r2SCAN meta-GGA gives strontium bismuth nickel selenide (SrBi2NiSe5) (space group Pnma, no. 62) an average volume per atom of 26.4 Å3/atom. r2SCAN meta-GGA gives TiWC2 (space group P63/mmc) a bulk modulus K of 320 GPa. r2SCAN meta-GGA predicts that W2Mo9MnC6 (space group Cm) has a bulk modulus K of 291 GPa. r2SCAN+U gives MgMn5TiP6O24 (space group P1, no. 1) a bulk modulus K of 99 GPa. r2SCAN meta-GGA gives a (010)-oriented surface of alpha-LiSiON an ionization potential (IP) of 5.89 eV. r2SCAN meta-GGA gives gold aluminum tungsten oxide (AuAlWO6) (space group Pmma, no. 51) a ρ of 7.12 g/cc, an E_compound − E_competing phases of 73 meV/atom and a cohesive energy of 5.47 eV atom⁻¹. r2SCAN meta-GGA predicts that platinum germanide (PtGe) (space group P2_13, no. 198) has a total magnetic moment per atom of 0.00 μB per atom. r2SCAN meta-GGA predicts that potassium ruthenium tantalum oxide (K2RuTaO6) (space group Cmmm, no. 65) has a total magnetic moment per atom of 0.00 μB per atom. r2SCAN+U gives titanium oxide (Ti3O5) (space group Cmc2_1, no. 36) a bulk modulus K of 179 GPa. r2SCAN meta-GGA predicts that a (101)-oriented surface of Mn-Ni-Cu compound Mn2NiCu (space group I4/mmm, no. 139) has a surface energy per unit area of 2.08 J m⁻². r2SCAN+rVV10 gives molybdenum selenide (MoSe3) (space group P-62m, no. 189) an average volume per atom of 25.5 Å3/atom. r2SCAN+rVV10 predicts that yttrium silver palladium oxide (YAg3PdO4) (space group Pnma, no. 62) has an average volume per atom of 14.6 Å3/atom. r2SCAN meta-GGA predicts that strontium tantalum hydride (SrTa2H7) (space group I4_1md, no. 109) has a bulk modulus K of 105 GPa. PET-OMat, harmonic, on a structure that the potential relaxed and DFT didn't gives calcium oxide (Ca4O3) (space group P4/mmm, no. 123) a wavenumber of the lowest-lying q = 0 optical phonon computed with an ML potential (negative for an unstable mode) of 11 cm-1, an ω_max(Γ) (MLIP, no LO-TO splitting) of 513 cm-1, a lowest phonon frequency at cell-doubling wavevectors from a machine-learning potential (negative if imaginary) of -24 cm-1, a largest imaginary phonon frequency from a machine-learning potential (given as negative, 0 if none) of -24 cm-1 and a highest phonon wavenumber calculated with a machine-learning force field of 513 cm-1. r2SCAN meta-GGA gives potassium osmium niobium oxide (K3OsNb2O9) (space group Cmcm, no. 63) a total magnetic moment per atom of 0.00 μB per atom. r2SCAN meta-GGA gives the Sc-Mo-Mn compound Sc2MoMn6 (space group I4_1/amd, no. 141) a total magnetic moment per atom of 0.00 μB per atom. r2SCAN meta-GGA gives a (113)-oriented surface of titanium manganese hydride (TiMnH) (space group P4/mmm, no. 123) an E_vac − EF of 3.51 eV. r2SCAN meta-GGA predicts that the Nb-Fe compound Nb5Fe3 (space group Cmmm, no. 65) has a highest magnetic moment on any atom of 2.25 μ_B, a μ0M of 0.35 T, a magnitude of the spin polarisation P at the Fermi energy of 27 % and an energy change from FM to the most stable non-FM ordering of 9 meV per magnetic atom. r2SCAN meta-GGA predicts that indium carbide (In8C) (space group P4_2/mcm, no. 132) has a total magnetic moment per atom of 0.00 μB per atom. r2SCAN+U gives LiCuMn2O4 (space group C2/m) an average volume per atom of 10.4 Å3/atom. r2SCAN+U predicts that W2O5 (space group Cmcm) has a total magnetic moment per atom of 0.00 μB per atom. HSE06 hybrid DFT gives strontium bismuth ruthenium oxide (SrBiRuO6) (space group P312, no. 149) a theoretical energy gap of 2.19 eV. Experiment gives CaFe2O4 (Pnma) a band gap of 1.9 eV (p-type). HSE06 hybrid DFT predicts that CaFe2O4 (space group P1) has a theoretical energy gap of 3.20 eV. DFT (PBEsol) predicts that Ni4SbAs3 (space group Cmcm, no. 63) has a formation energy per atom of -0.31 eV atom⁻¹.